DFT results

compound  space group  system  functional  remark  result
YNiCuZn(11-20) surface  No. 160  film thickness 4.1 Å  rMS-RPBEl  -  work function 3.80 eV
Zn13AgTi14O42  No. 146  -  r2SCAN+D3(BJ)  -  calculated widest gap near the Fermi level 2.425 eV; calculated gap between filled and empty levels 0.000 eV
Ta5WMo6  No. 71  -  DFT-r2SCAN  -  lattice constant a 4.531 Å; lattice constant b 6.410 Å; lattice constant c 13.61 Å
CoIn5  No. 140  copper-on-cobalt substitution (CuCo), 1 in every 4 substituted  DFT-r2SCAN  -  lattice constant a 6.971 Å; lattice constant c 10.89 Å; mean distance from the doped site to its 10 nearest neighbours 2.905 Å; change in volume per atom 0.860 %
Rb3NiO2  -  (100) film, about 9 Å thick  DFT-r2SCAN  -  work function 1.95 eV
Sc6SnGeS4  No. 12  -  DFT-HSE06  doubtful: it includes the strain energy of another functional's geometry  formation energy -1.58 eV/atom
ScInS3  No. 11  two-dimensional crystal, 2 monolayers  rVV10  -  hole mass (harmonic mean over directions) 1.579 m_e
Sr6S5Se  No. 12  -  DFT-PBEsol  -  calculated widest gap near the Fermi level 2.229 eV; calculated gap between filled and empty levels 2.229 eV
Y2Rh3PdGa4  No. 21  lanthanum-on-yttrium substitution (LaY), 1 in every 6 substituted  optB88-vdW  doubtful: it includes the strain energy of another functional's geometry  substitution energy 0.03 eV
NaSe(11-20) surface  No. 194  film thickness 11.6 Å  HISS  -  ionization energy 5.08 eV
Co2AlSi2  No. 164  -  vdW-DF3-opt1  -  density of states within about 0.4 eV of the Fermi level 0.326 states/eV per atom
c-BN  -  neutral boron vacancy (VB), calculated in a cell of 54 atoms  DFT-r2SCAN  -  mean outward shift of the defect site's first shell of neighbours 0.135 Å; largest shift of a host atom 0.135 Å
Hf5Si4  No. 92  tin-on-silicon substitution (SnSi) (site 1 of 2), 1 in every 16 substituted  DFT-HSE06  doubtful: it includes the strain energy of another functional's geometry  substitution energy 1.66 eV
TiMo  No. 221  -  WC  -  density of states within about 0.4 eV of the Fermi level 1.530 states/eV per atom
Nb5Al3  I4/mcm  (101) surface, 6.8 Å film  r2SCAN+D3(BJ)-ATM  -  density of states within about 0.2 eV of the Fermi level 0.820 states/eV per atom
Cd3HgZn4S8  No. 6  neutral mercury antisite on the zinc site (HgZn) (site 3 of 4), 32-atom host supercell, chemical potentials taken from the elemental phases  DFT-HSE06  doubtful: it includes the strain energy of another functional's geometry  formation energy 1.38 eV
Fe2PdB2  P4/mbm  -  DFT (LDA)  -  net magnetic moment 0.75 μB/atom
V6AuSi  Pm-3  neutral Si vacancy, 32-atom cell  DFT-r2SCAN  -  density of states within about 0.4 eV of the Fermi level 1.157 states/eV per atom; net spin moment of the cell 0.000 μB; largest spin moment on one atom 0.000 μB
HfIr2Zn  No. 225  neutral zinc vacancy (VZn), calculated in a cell of 32 atoms  DFT-r2SCAN  doubtful  density of states within about 0.4 eV of the Fermi level 0.247 states/eV per atom
Cu4Zn5(100) surface  No. 139  film thickness 7.9 Å  DFT-r2SCAN  -  work function 4.10 eV
Nb2S(100) surface  No. 12  film thickness 6.8 Å  DFT-PBEsol  -  density of states within about 0.2 eV of the Fermi level 0.628 states/eV per atom
Sc6SiSe3S2  C2/m  -  DFT-PBEsol  -  density of states within about 0.4 eV of the Fermi level 0.441 states/eV per atom; shear modulus (Hill average) 56.47 GPa; Young's modulus (Hill average) 140.8 GPa; Poisson's ratio (Hill average) 0.247; longitudinal speed of sound in a polycrystal 6.176 km/s; transverse speed of sound in a polycrystal 3.582 km/s
SrY3In2(110) surface  No. 26  film thickness 9.3 Å  DFT-PBEsol  -  work function 3.37 eV
Mg2Sc3Ag3  No. 12  -  HISS  -  density of states within about 0.4 eV of the Fermi level 0.500 states/eV per atom